DFT results

reactant complex of the gas-phase protolysis TaH3Cp2 + HI → TaH3CpI + CpH, singlet state
functional: PW6B95-D3(BJ)//ωB97X-D3(BJ)
remark: not checked against measurements
H(298 K) − ΣH(free reactants, 298 K): -30.0 kJ mol⁻¹

post-reaction complex for the gas-phase ligand metathesis ReF$_6$ + TiCl$_4$ → ReClF$_5$ + TiCl$_3$F, total electron spin 1/2
functional: ωB97M-V//ωB97X-D3(BJ)
remark: not checked against measurements; strong spin-orbit coupling is left out
H(298 K) − ΣH(free reactants, 298 K): -26.7 kJ mol⁻¹

the reactant complex of the gas-phase protolysis YCp3 + CH3OH → Y(CH3O)Cp2 + CpH, singlet
functional: r2SCAN-D4//ωB97X-D3(BJ)
remark: not checked against measurements
H(298 K) − ΣH(free reactants, 298 K): -61.3 kJ mol⁻¹

complex of WBr4 with GeH3Br produced in the gas-phase abstraction reaction between WBr5 and GeH3, triplet
functional: ωB97M-V//ωB97X-D3(BJ)
remark: not checked against measurements; strong spin-orbit coupling is left out
H(298 K) − ΣH(free reactants, 298 K): -215.0 kJ mol⁻¹

post-reaction complex for the gas-phase ligand metathesis InF$_3$ + Ga(CH$_3$)$_3$ → In(CH$_3$)F$_2$ + Ga(CH$_3$)$_2$F, singlet state
functional: ωB97M-V//ωB97X-D3(BJ)
remark: not checked against measurements
H(298 K) − ΣH(free reactants, 298 K): -281.0 kJ mol⁻¹

the reactant complex of the gas-phase protolysis IrCl3 + CH3CH(CH3)OH → Ir(CH3CH(CH3)O)Cl2 + HCl, triplet
functional: PBE0-D3(BJ)//ωB97X-D3(BJ)
remark: not checked against measurements; strong spin-orbit coupling is left out
H(298 K) − ΣH(free reactants, 298 K): -130.7 kJ mol⁻¹

initial complex formed between Ta(OH)$_2$Cl$_3$ and H$_2$O in the gas phase before protolytic cleavage to Ta(OH)$_3$Cl$_2$ and HCl, singlet state
functional: PW6B95-D3(BJ)//ωB97X-D3(BJ)
remark: not checked against measurements
H(298 K) − ΣH(free reactants, 298 K): -70.1 kJ mol⁻¹

the product complex of the gas-phase protolysis Ru(acac)2(CO)2 + HCl → Ru(acac)Cl(CO)2 + Hacac, singlet; Hacac: acetylacetone (enol), acac: acetylacetonate
functional: ωB97M-V//ωB97X-D3(BJ)
remark: not checked against measurements
H(298 K) − ΣH(free reactants, 298 K): -43.7 kJ mol⁻¹